Calculations on YPtCuSi2 in No. 119 with r2SCAN meta-GGA yield a PDOS(EF) of yttrium 4d orbitals per eV per atom of Y of 0.47, a PDOS(EF) of platinum 5d orbitals per eV per atom of Pt of 0.24, a PDOS(EF) of copper 3d orbitals per eV per atom of Cu of 0.13 and a PDOS(EF) of silicon 3p orbitals per eV per atom of Si of 0.25.
Calculations on MnSn3Br8 in R-3m with r2SCAN+U+rVV10 yield an average manganese spin moment with its induced spin polarisation included of 5 μ_B.
Calculations on Hf3Ni8Ga in No. 160 with r2SCAN meta-GGA yield a volume of 13.1 A^3/atom.
Calculations on WRuIr2 in No. 63 with r2SCAN meta-GGA yield an E_f of -0.36 eV atom⁻¹.
With r2SCAN meta-GGA, we obtain for Y3Ni3Ge in No. 12 an Im ε_inter at ħω = 3 eV of 10 and an Im ε_inter at ħω = 5 eV of 6.5.
Calculations on K2Pb2S3 in I213 with r2SCAN+rVV10 shifted to the HSE06 gap yield an optical absorption coefficient for vertical transitions at a wavelength of 589 nm of 0.00 per μm and a limiting efficiency of a 0.5-micrometre-thick solar cell based on the direct absorption spectrum of 16.6 %.
Calculations on Ba2GaBi5 in No. 107 with r2SCAN+rVV10 yield a resistivity–mean free path product along the worst axis of 196 ×10⁻¹⁶ Ω m².
Calculations on Zr6CrSb2 in No. 189 with r2SCAN meta-GGA yield an elastic stiffness C11 of 190 GPa, an elastic stiffness C12 of 87.6 GPa, an elastic stiffness C13 of 70.6 GPa, an elastic stiffness C33 of 135 GPa and an elastic stiffness C44 of 74.3 GPa.
With r2SCAN meta-GGA, we obtain for WRhIr4 in No. 65 an average Bader charge of W of 1.35 e, an average Bader charge of Rh of -0.15 e and an average Bader charge of Ir of -0.30 e.
With r2SCAN+rVV10, we obtain for the 121Sb Mössbauer parameters of Ba5BiSbO2 in No. 123 a Sb isomer shift relative to InSb of 1.16 mm/s, a Mössbauer quadrupole coupling of antimony of -2.49 mm/s, a zz component of the Sb electric-field-gradient tensor in its principal axis system of 5.69 ×10²¹ V/m² and a quadrupole asymmetry parameter for antimony of 0.00.
Calculations on K2SrCeO4 in No. 10 with r2SCAN shifted to the HSE06 gap yield a direct absorption onset at α = 1 μm⁻¹ of 4.39 eV, a computed absorption onset energy minus bandgap of 0.25 eV, a direct absorption onset at α = 10 μm⁻¹ of 4.75 eV, an optical absorption coefficient for vertical transitions at a wavelength of 589 nm of 0.00 per μm and a limiting efficiency of a 0.5-micrometre-thick solar cell based on the direct absorption spectrum of 0.0 %.
With r2SCAN+rVV10, we obtain for C6H6N4O3Pb in No. 2 an E_f of -0.31 eV atom⁻¹.
Calculations on Cu3InS4 in No. 121 with r2SCAN meta-GGA yield an average Bader charge of Cu of 0.62 e, an average Bader charge of In of 1.31 e and an average Bader charge of S of -0.79 e.
With HSE06 hybrid DFT, we obtain for Li3PaBr2Cl6 in No. 12 a computed bandgap energy of 2.61 eV.
With r2SCAN+rVV10, we obtain for C14H12BrF3O2 in No. 4 an average Bader charge of C of 0.27 e, an average Bader charge of H of 0.06 e, an average Bader charge of O of -1.19 e, an average Bader charge of Br of -0.08 e and an average Bader charge of F of -0.67 e.
Calculations on WMoTe2Se2 in No. 156 with HSE06 hybrid DFT yield a computed minimum vertical gap between the valence and conduction bands of 1.50 eV, a computed energy gap including spin-orbit interaction of 0.93 eV and a computed minimum direct band gap with spin-orbit coupling of 1.19 eV.